{"compound": "reaction ScCp2Cl* + H* → ScCp2* + HCl* on Al/Sc-terminated Al3Sc(111) precovered with 10.3 H per nm²", "system": "2.03 nm² of surface per periodic cell", "method": "RPBE//rev-vdW-DF2", "remark": "the saddle has no imaginary mode on a rigid slab", "energy barrier measured from the isolated adsorbed reactants [eV]": 1.70}
{"compound": "the reaction Rh(EtCp)(cod)* + O* → Rh(EtCp)* + cyclo[CH(O)CH2CH2CHCHCH2CH2CH]* on Rh(211)", "system": "cod: 1,5-cyclooctadiene", "method": "optB88-vdW//rev-vdW-DF2", "remark": "the same calculation in rev-vdW-DF2 missed its lab check; an adsorbate's ring lies on the surface, and has nearly left its metal; the barrier may be far too high, as the path may not begin at the reactant's lowest pose; only an estimate, as no saddle converged", "energy barrier measured from the isolated adsorbed reactants [eV]": 2.11}
{"compound": "CH2CHCH2* + O* → CH2CHCH* + OH* step on the (111) surface of Pt", "method": "optB88-vdW//rev-vdW-DF2", "remark": "the same calculation in rev-vdW-DF2 missed its lab check", "energy barrier measured from the isolated adsorbed reactants [eV]": 1.51}
{"compound": "reaction NH3* + O* → NH2* + OH* on Sc/Si-terminated ScSi(010) (axes c < a < b)", "method": "RPBE//rev-vdW-DF2", "remark": "a lower minimum lies just before the saddle", "energy barrier measured from the isolated adsorbed reactants [eV]": 0.46}
{"compound": "adsorbed MoH2 + adsorbed H → adsorbed MoH + adsorbed H2 on Si-terminated Mo5Si3(110)", "method": "r2SCAN+rVV10//rev-vdW-DF2", "remark": "the same calculation in rev-vdW-DF2 missed its lab check; a much lower path may exist", "energy barrier measured from the isolated adsorbed reactants [eV]": 2.19}
{"compound": "*Al(C2H5)3I + *Cu → *Al(C2H5)2I + *Cu(C2H5) on CuAl2(101) (θ phase, Al/Cu-terminated)", "method": "optB88-vdW//rev-vdW-DF2", "remark": "the same calculation in rev-vdW-DF2 missed its lab check; a lower path, on which other bonds change too, may exist; only an estimate, as no saddle converged", "energy barrier measured from the isolated adsorbed reactants [eV]": 0.59}
{"compound": "reaction Al(CH3)2Cl2* + NiCl* → Al(CH3)Cl2* + Ni(CH3)Cl* on the Al-terminated NiAl(100) surface", "method": "r2SCAN+rVV10//rev-vdW-DF2", "remark": "the same calculation in rev-vdW-DF2 missed its lab check; the saddle is only one stage's, and another may be higher; DFT didn't follow the whole path", "energy barrier measured from the isolated adsorbed reactants [eV]": 0.26}
{"compound": "reaction Ru(acac)3* + O* → Ru(CH3C(O)CHC(CH2)O)(acac)2* + OH* on Ru(0001) precovered with 5.0 O per nm²", "system": "1.59 nm² cell, acac: acetylacetonate", "method": "optB88-vdW//rev-vdW-DF2", "remark": "the same calculation in rev-vdW-DF2 missed its lab check on clean surfaces' barriers", "energy barrier measured from the isolated adsorbed reactants [eV]": 0.96}
{"compound": "reaction ZrCp2Cl2* + AlI3* → ZrCp2Cl* + AlClI3* on Al-terminated D023-ZrAl3(110)", "method": "optB88-vdW//rev-vdW-DF2", "remark": "the same calculation in rev-vdW-DF2 missed its lab check; a lower minimum lies just before the saddle; only an estimate, as no saddle converged; further bonds break past the saddle; the top lies below the separated reactants or products", "energy barrier measured from the isolated adsorbed reactants [eV]": 0.45}
{"compound": "surface reaction H2* + F* → HF* + H* at the Si-terminated HfSi(210) facet (axis convention b < c < a)", "method": "RPBE//rev-vdW-DF2", "energy barrier measured from the isolated adsorbed reactants [eV]": 1.71}
{"compound": "the reaction Ti(CH3)Cl3* + SiI3* → Ti(CH3)Cl2* + SiClI3* on Si/Ti-terminated Ti5Si3(0001)", "method": "RPBE//rev-vdW-DF2", "remark": "the program warned about an electronic state; only an estimate, as no saddle converged", "energy barrier measured from the isolated adsorbed reactants [eV]": 2.01}
{"compound": "elementary step H2O(ads) + Cl(ads) → HCl(ads) + OH(ads) on NiSi(010) (Ni/Si termination, axes b < a < c)", "method": "r2SCAN+rVV10//rev-vdW-DF2", "remark": "the same calculation in rev-vdW-DF2 missed its lab check; the top lies below the separated reactants or products", "energy barrier measured from the isolated adsorbed reactants [eV]": 0.49}
{"compound": "reaction Ir(MeCp)* + O* → Ir* + cyclo[C(CH3)CH(O)CHCHCH]* on Ir(100)", "method": "optB88-vdW//rev-vdW-DF2", "remark": "the same calculation in rev-vdW-DF2 missed its lab check; the saddle is only one stage's, and another may be higher; DFT didn't follow the whole path", "energy barrier measured from the isolated adsorbed reactants [eV]": 2.49}
{"compound": "Ti(CH3)Cl3* + H* → Ti(CH3)Cl2* + HCl* step on Al-terminated Al3Ti(110) bearing a H precoverage of 17.1 atoms per nm²", "system": "1.4 nm² of surface per periodic cell", "method": "RPBE//rev-vdW-DF2", "remark": "the barrier may be too high, as the path starts above the reactants' lowest state; the surface itself rearranges; the layer rearranges into a higher form than its reference, and a lower one may exist; the search may have missed a lower arrangement of the layer; a lower path, on which other bonds change too, may exist", "energy barrier measured from the isolated adsorbed reactants [eV]": 2.88}
{"compound": "step MoF5* + Zn* → MoF4* + ZnF* on Mo(110) with a preadsorbed Zn coverage of 14.3 nm⁻²", "system": "1.12 nm² of surface per periodic cell", "method": "RPBE//rev-vdW-DF2", "remark": "the saddle has no imaginary mode on a rigid slab; the barrier may be too low, as DFT didn't follow the whole path; a lower minimum lies just before the saddle; DFT didn't follow the whole path; the top lies below the separated reactants or products", "energy barrier measured from the isolated adsorbed reactants [eV]": -0.06}
{"compound": "adsorbed NH3 + adsorbed I → adsorbed NH2 + adsorbed HI on Al-terminated Ni2Al3(10-11)", "method": "rev-vdW-DF2", "remark": "this method missed its lab check; the path's real top is probably higher; only an estimate, as no saddle converged", "energy barrier measured from the isolated adsorbed reactants [eV]": 2.01}